DFT results

transition-state theory on rev-vdW-DF2//r2SCAN+rVV10 run on bare TiSi2(001) in the C54 phase, reaction HfCl4 → HfCl3* + Cl* at a full inhibitor layer of butanethiol (bound by BuSH → C4H9S* + H*; 5.1 per nm²), 1.57 nm² supercell, gas pressure 10 Pa (remark: not checked against measurements; an unconfirmed saddle; other bonds change too; the inhibitors move aside, over an unknown barrier; the product can fall back, so it assumes a further step that takes 1 s; the slab has a lower form; with estimated vibrations) finished: log10 of the net rate per site in s⁻¹ at 150 °C, ignoring competing reactions = -30.5, log10 of the net rate per site in s⁻¹ at 250 °C, ignoring competing reactions = -27.3, log10 of the net rate per site in s⁻¹ at 350 °C, ignoring competing reactions = -25.1